First-principles data

H-covered Si(001)-2×1 with unrebonded SB steps, reaction GeH4(g) + H* → GeH3* + H2(g) (exchange with a surface group; the molecule's Ge atom gives one of its own H atoms to the leaving group, and takes the surface's) at a surface Si atom at a step's edge, 4.73 nm² cell | RPBE//r2SCAN+rVV10 (remark: not checked against measurements; the saddle covers only part of the step) | activation energy from the adsorbed state 1.97 eV | ΔE‡ measured from the infinitely separated reactants 2.15 eV | reverse activation barrier measured from the adsorbed final state 1.91 eV | maximum uphill energy along the full pathway through desorption, from any state to any later one 2.15 eV
α-cristobalite SiO2(101) with 4.9 single silanols per nm², reaction O-GaEt2* + H2O → O-GaEt(OH)* + C2H6 (co-reactant's ligand exchange; following O-H* + GaEt3 → O-GaEt2* + C2H6; the grafted Ga is bonded to one O and one OH of the surface), 1.63 nm² cell | HSE06-D3(BJ)//r2SCAN+rVV10 (remark: r2SCAN+rVV10 missed its lab check on barriers) | activation energy from the adsorbed state 1.24 eV | ΔE‡ measured from the infinitely separated reactants 0.34 eV | reverse activation barrier measured from the adsorbed final state 1.22 eV